* ThIr₅(11-21) (P6/mmm) on top of Li(110) (Im-3m): r2SCAN+rVV10 work of separation W_sep 2.89 J/m^2, shortest film–substrate distance 2.47 Å, Φ(ThIr₅) − Φ(Li) 1.58 eV
* Pmc21 InGaN2(010) [wurtzite (10-10)] on P2/c GdTaO4(001): r2SCAN+rVV10 with HSE06 band edges (remark: 4f levels left out) valence band step from GdTaO₄ to InGaN₂ 2.50 eV, conduction band step from GdTaO₄ to InGaN₂ -1.50 eV
* Ba(110)–AlN(11−20) interface: r2SCAN+rVV10 interfacial separation 2.36 Å
* Pm-3m SrTiO3(100) on Cm InGa3N4(010) [wurtzite (11-20)]: r2SCAN+rVV10 work of separation W_sep 2.37 J/m^2, shortest film–substrate distance 1.95 Å, dipole potential step across the interface -0.23 eV